LuF3 (P63/m) by HSEsol => computed energy band gap 10.36 eV
PdBiSn (R3m, no. 160) by DFT-PBEsol => E_form -0.17 eV atom⁻¹
FeF3 (Pm-3m, no. 221), 90° spiral magnetic order by DFT-PBEsol => computed energy band gap 0.00 eV
Mn2Ni4PtPd (Pmmm) by DFT-r2SCAN => density of electronic states g(E) within roughly 0.2 eV on either side of the Fermi level 0.532 states/eV per atom, spin polarisation of the electronic states near the Fermi level -27.84 %, maximum site-projected spin moment 3.845 Bohr magnetons
Li2HgSiS2Se2 (Fmm2, no. 42) by SevenNet-0+D3(BJ) (machine-learned potential) => E_form -0.83 eV atom⁻¹
Ta9Cu (Cmmm, no. 65), pressure: 4.5 GPa by DFT-r2SCAN => lattice parameter along the a axis 3.328 angstrom, b 4.567 angstrom, c 22.56 angstrom, density ρ 16.39 g/cm³, nearest-neighbor distance averaged over all atoms 2.764 angstrom, minimum first-shell distance around Ta 2.631 angstrom
K4Na2AsBi (P-6m2, no. 187) by DFT-r2SCAN => B0 16 GPa
C8H8I4 (P2_1/c, no. 14), uniaxially strained by +2% along [010] by r2SCAN+D3(BJ) => lattice parameter along the a axis 6.804 angstrom, b 13.39 angstrom, c 8.539 angstrom, density ρ 3.288 g/cm³, nearest-neighbor distance averaged over all atoms 1.345 angstrom, minimum first-shell distance around I 2.106 angstrom
Sb2S2Se (R-3m, no. 166) by rev-vdW-DF2 => cell volume per atom 25.2 Å^3/atom
In2B2As3P (Fmm2, no. 42) by PET-OMat-S (machine-learned potential) => lowest Γ-point phonon frequency excluding acoustic modes (imaginary reported as negative) 78.14 cm-1
Na9AsTe3 (Pm-3m, no. 221) by DFT-r2SCAN => B0 22 GPa
Co6LiZnGa4 (I4/mmm), -0.5% biaxial strain in the (100) plane by SevenNet-l3i5 (machine-learned potential) => cell volume per atom 11.7 Å^3/atom
La2Sc4Sb2S (Cm), on the lattice of La2Sc4As2S by BEEF-vdW => density of electronic states g(E) within roughly 0.2 eV on either side of the Fermi level 0.988 states/eV per atom
CaCuCl6 (R-3, no. 148) by vdW-DF-C09 (remark: doubtful: the average over energy may be far from the value at the Fermi level itself, and can even change the other way) => density of electronic states g(E) within roughly 0.2 eV on either side of the Fermi level 1.135 states/eV per atom
ScVFe2C (P4/mmm, no. 123) by DFT-HSE06 (remark: doubtful: it includes the strain energy of another functional's geometry) => E_form 0.42 eV atom⁻¹
WTa2Al8 (C2/m, no. 12) by optPBE-vdW => density of electronic states g(E) within roughly 0.4 eV on either side of the Fermi level 0.397 states/eV per atom
D022-TiNi3 by PET-OMat-S (machine-learned potential) => B0 186 GPa
VIr4Si5 (P3m1, no. 156) by DFT-r2SCAN => E_form -0.55 eV atom⁻¹
Ti2V3Cu (R-3m, no. 166) by DFT-r2SCAN => density of electronic states g(E) within roughly 0.2 eV on either side of the Fermi level 1.066 states/eV per atom, G_VRH 71.52 GPa, Young's modulus (Voigt–Reuss–Hill average) 187.0 GPa, elastic constant C11 242.0 GPa, elastic constant C12 126.3 GPa, elastic constant C13 104.0 GPa
ZrVCu2Si4 (P4mm, no. 99) by DFT-PBEsol (remark: without LO-TO splitting) => ω_max(Γ) 386 cm-1
Hg3HfSe2Br6 (P2_1/c, no. 14) by DFT (LDA) => directionally averaged hole effective mass (harmonic mean) 2.111 mₑ
RuCuAl (Imma, no. 74), uniaxially strained by +1% along [001] by PET-OMat-S (machine-learned potential) => cell volume per atom 13.2 Å^3/atom
W2Co3PtNi2 (Pmm2, no. 25) by DFT-HSE06 => computed energy band gap 0.00 eV
Hf3NiRh2 (P4/mmm, no. 123) by optB86b-vdW => E_form -0.72 eV atom⁻¹
W2MoVTe8 (P3m1, no. 156) by DFT (LDA) (remark: doubtful: the smearing may have much effect on the result) => maximum site-projected spin moment 0.515 Bohr magnetons
In2GaBNP3 (P1, no. 1) by DFT-PBEsol (remark: doubtful: the gap is so narrow that the bands may be inverted) => directionally averaged hole effective mass (harmonic mean) 0.214 mₑ
TaMoN (P4/nmm, no. 129) by rSCAN => reflectivity R(λ = 589 nm) 48.89 %, refractive index at a wavelength of 589 nm 3.635, 589 nm extinction coefficient 2.640, refractive index at a wavelength of 193 nm 1.563, 193 nm extinction coefficient 2.769
Pd4CuIn (F-43m) by DFT-r2SCAN => density of electronic states g(E) within roughly 0.2 eV on either side of the Fermi level 0.569 states/eV per atom
Sr4Bi2O (I4mm, no. 107) by PBEsol+D3 (remark: doubtful: it includes the strain energy of another functional's geometry) => E_form -1.71 eV atom⁻¹
beta-Co by PBEsol+SOC => total magnetic moment per atom 1.63 μB/atom [lab value: saturation moment per atom 1.7 μB (close-packed cubic)]
Ta3NbW2Ru2 (Pmm2, no. 25) by MS-B86bl => density of electronic states g(E) within roughly 0.2 eV on either side of the Fermi level 0.416 states/eV per atom
Ti4CrFe3 (P4/mmm) by DFT (LDA) (remark: doubtful: it includes the strain energy of another functional's geometry) => E_form -0.40 eV atom⁻¹